Calculated properties

Cl/Si(100)-(2×1) (1 ML, one Cl per dimer atom), N atom (in C6H18AlN3; bonded to 2 C and Al; one of 2 alike) of reacted Al(NMe2)3 (turned into C6H18AlClN3 (with Cl from the slab, on Si)), coverage 0.85 × 10¹⁴ cm⁻²
functional: HSE06 ΔSCF on r2SCAN+rVV10 geometries
remark: not checked against measurements; other products may be lower
binding-energy shift of the N 1s photoelectron peak relative to N attached to 2 C and one Al in gaseous tris(dimethylamino)alane: -1.22 eV

Al2O3 film on the GaN(0001) substrate, N atom (bonded to 3 Ga at 1.84 to 1.85 Å; 2.2 Å from the defect's centre; 3.5 Å into the GaN from the interface at the N face (000-1) of GaN) at a Ga vacancy (charge -3; 4.2 Å into the GaN from the interface at the N face (000-1) of GaN) in a stack
functional: r2SCAN ΔSCF on HSE06 geometries
remark: atoms' shifts narrowly missed their lab check; one small model of the interface; the glass has partly ordered
N 1s core-level shift relative to the mean binding energy inside defect-free GaN: -2.46 eV

monoclinic HfO2(010) between TiN(001) electrodes, N atom (bonded to 6 Ti at 2.08 to 2.23 Å; 3.0 Å from the defect's centre; 2.1 Å into the electrode from the electrode's other outer plane) at O on N's site (4.2 Å into the electrode from the electrode's outer plane) in a stack
functional: r2SCAN ΔSCF
remark: atoms' shifts narrowly missed their lab check; one small model of the interface; the stack has a lower, rebuilt form
EB(N 1s, with defect) − EB(N 1s, same atom without defect): 0.10 eV

bare Mo(110), N atom (bonded to 2 C and Mo) of intact adsorbed Mo(NMe2)4, coverage 0.89 per nm²
functional: r2SCAN ΔSCF on r2SCAN+rVV10 geometries
remark: not checked against measurements; partly dissociated, with a bond stretched by over 18%
core-level N 1s binding-energy shift (relative to N bonded to 2 C and Mo in gaseous Mo(NMe2)4, after adding the adsorbate-free surface's work function): -0.51 eV
initial-state part of the N 1s shift (relative to N bonded to 2 C and Mo in gaseous Mo(NMe2)4, after adding the adsorbate-free surface's work function): 1.72 eV
final-state (screening) part of the N 1s shift (relative to N bonded to 2 C and Mo in gaseous Mo(NMe2)4, after adding the adsorbate-free surface's work function): -2.23 eV

clean NiSi(010) surface (indexed in Pnma with b as the shortest axis), N atom (in C3H10NSi; bonded to H and Si, and to Si of the surface) of reacted SiMe3(NHSiMe3) (split into C3H9Si (on Si) and C3H10NSi (on Si)), coverage 0.44 × 10¹⁴ cm⁻²
functional: RPBE ΔSCF on r2SCAN+rVV10 geometries
remark: not checked against measurements; the thin slab distorts; the surface is metastable, as it has a lower form; other products may be lower
core-level N 1s binding-energy shift (relative to N bonded to H and 2 Si in gaseous SiMe3(NHSiMe3), after adding the adsorbate-free surface's work function): -1.25 eV

clean (100)-oriented TiN surface, N atom (in C10H24N3W; bonded to C and W, and to Ti of the surface) of the adsorbed product of the step W(NtBu)2(NMe2)2 → W(NtBu)2(NMe2)* + NMe2*, coverage 0.86 × 10¹⁴ cm⁻²
functional: RPBE ΔSCF on r2SCAN+rVV10 geometries
remark: not checked against measurements; the product may have lower forms
core-level N 1s binding-energy shift (relative to N bonded to C and W in gaseous W(NtBu)2(NMe2)2, after adding the adsorbate-free surface's work function): -1.87 eV

(101) face of alpha-cristobalite SiO2 carrying 4.9 hydroxyls per square nanometre as single silanols, N atom (in C4H11GaN2; bonded to 2 C and Ga; accepting an H bond from O; one of 2 alike) of the adsorbed product of the step O-Ga(NMe2)2* + H → O-Ga(NMe2)(NMeCH2)* + H2 (earlier: Ga(NMe2)3 monomer binds at O-H and loses NMe2 as HNMe2), coverage 0.61 × 10¹⁴ cm⁻²
functional: r2SCAN ΔSCF on r2SCAN+rVV10 geometries
remark: not checked against measurements; the product may have lower forms
core-level N 1s binding-energy shift (relative to N bonded to 2 C and Ga in gaseous Ga(NMe2)3): 0.73 eV
initial-state part of the N 1s shift (relative to N bonded to 2 C and Ga in gaseous Ga(NMe2)3): 1.24 eV
final-state (screening) part of the N 1s shift (relative to N bonded to 2 C and Ga in gaseous Ga(NMe2)3): -0.51 eV

bare (010) β-Ga2O3, N atom (in C2H6N; bonded to 2 C, and to 2 Ga of the surface) of reacted SiMe2(NMe2)2 (split into C4H12NSi (on Ga and O) and C2H6N (on Ga)), coverage 0.73 × 10¹⁴ cm⁻²
functional: PBEsol ΔSCF on r2SCAN+rVV10 geometries
remark: not checked against measurements; the surface is metastable, as it has a lower form; other products may be lower
N 1s binding energy shift relative to N bonded to 2 C and one Si in gas-phase SiMe2(NMe2)2: 1.34 eV

w-AlN, defect pair of Ge incorporated on the Al sublattice and Ge incorporated on the Al sublattice (GeAl–GeAl), charge 0, atom: N with 1 Ge at 1.81 Å and 3 Al at 1.85 to 2.00 Å, 1.8 Å from the defect
functional: HSE06 ΔSCF on r2SCAN geometries
remark: such values missed their lab check
ΔBE(N 1s) vs. defect-free bulk: -0.75 eV

SiO2 film on the GaN(1-100) substrate, N atom (bonded to 1 Si at 1.76 Å and 3 Ga at 1.92 to 2.02 Å; 2.0 Å from the defect's centre; 0.9 Å into the GaN from the interface) at a Ga dangling bond (backed by three N) (charge 0; spin moment 1 μB; 0.6 Å into the GaN from the interface) in a stack
functional: PBEsol ΔSCF on HSE06 geometries
remark: atoms' shifts narrowly missed their lab check; one small model of the interface; the mean of any spin-split line
N 1s core-level shift relative to the mean binding energy inside defect-free GaN: -0.08 eV

hydroxylated (001) surface of monoclinic HfO2 with 7.6 bridging OH groups per nm², N atom (bonded to 2 C and Hf; one of 2 alike) of intact adsorbed HfCp(NMe2)3, coverage 0.95 × 10¹⁴ cm⁻²
functional: r2SCAN ΔSCF on r2SCAN+rVV10 geometries
remark: not checked against measurements; partly dissociated, with a bond stretched by over 18%; at best metastable, as a reacted form is lower
core-level N 1s binding-energy shift relative to N bonded to 2 C and Hf in gaseous HfCp(NMe2)3, a mean over 3 such atoms: -0.42 eV
initial state contribution to the N 1s XPS shift relative to N bonded to 2 C and Hf in HfCp(NMe2)3 vapour, mean of 3 such atoms: 0.51 eV
final-state (screening) part of the N 1s shift relative to N bonded to 2 C and Hf in gaseous HfCp(NMe2)3, a mean over 3 such atoms: -0.93 eV

(2×2)-O_fcc/Ir(111) at θ_O = 0.25, N atom (in C4H11NSi; bonded to 2 C and Si, and to Ir of the surface) of reacted SiH3(NEt2) (split into C4H11NSi (on Ir and O), OH (with O from the slab, with no bond to the surface) and H (on Ir)), coverage 0.98 × 10¹⁴ cm⁻²
functional: RPBE ΔSCF on r2SCAN+rVV10 geometries
remark: not checked against measurements; other products may be lower
core-level N 1s binding-energy shift (relative to N bonded to 2 C and Si in gaseous SiH3(NEt2), after adding the adsorbate-free surface's work function): 0.01 eV

Si3N4/GaN structure with polar interfaces, N atom (bonded to 1 H at 1.02 Å and 2 Si at 1.75 to 1.89 Å; 3.5 Å from the defect's centre; 1.9 Å into the amorphous Si3N4 from the interface at the N face (000-1) of GaN) at an N vacancy (charge -1; 5.3 Å into the amorphous Si3N4 from the interface at the N face (000-1) of GaN) in a stack
functional: PBEsol ΔSCF on HSE06 geometries
remark: atoms' shifts narrowly missed their lab check; one small model of the interface; includes this model's interface dipole
N 1s core-level shift relative to the mean binding energy inside defect-free GaN: -0.22 eV
initial-state contribution to the N 1s core-level shift relative to the mean line position inside defect-free GaN: -0.87 eV
N 1s CLS, final-state term (zero at the mean line inside defect-free GaN): 0.65 eV

SiO2 on Si3N4, N atom (bonded to 3 Si at 1.66 to 1.93 Å; 3.6 Å from the defect's centre; 4.0 Å into the amorphous Si3N4 from the other interface) at a Si dangling bond (backed by three N) with Sb in place of the Si (charge -2; 6.5 Å into the amorphous Si3N4 from the interface) in a stack
functional: HSE06 ΔSCF
remark: atoms' shifts narrowly missed their lab check; one small model of the interface; the defect has rebonded away from its first site
EB(N 1s, with defect) − EB(N 1s, same atom without defect): -2.67 eV

h-BN (P63/mmc), C on B's site next to Mg on B's site, at the measured lattice, charge 0, atom: N with 1 C at 1.30 Å, 1 B at 1.44 Å and 1 Mg at 1.94 Å, 1.3 Å from the defect
functional: HSE06 ΔSCF on r2SCAN geometries
remark: such values missed their lab check
ΔBE(N 1s) vs. defect-free bulk: -0.46 eV

clean (110)-oriented InP surface, N atom (bonded to 3 H, and to In of the surface) of intact adsorbed NH3, coverage 0.68 × 10¹⁴ cm⁻²
functional: HSE06 ΔSCF on r2SCAN+rVV10 geometries
remark: not checked against measurements
N 1s core-level shift with respect to N bound to 3 H atoms in gaseous NH3: -0.38 eV